Simulation summary

Calculations on a Sb dopant on a C site in β-SiC (defect charge of +1) with DFT (PBEsol) yield a nearest-neighbor Sb–Si distance (4 Si atoms) of 2.31 angstrom and a harmonic antimony–silicon stretch constant for the 4 closest silicon atoms of 17.4 eV/Å².